We ran LDA on MgSiAsP in I212121 (remark: doubtful: it includes the strain energy of another functional's geometry) and found that its E_mix (ref. MgSiP2 and MgSiAs2, both I-42d) is 4.420 meV/atom.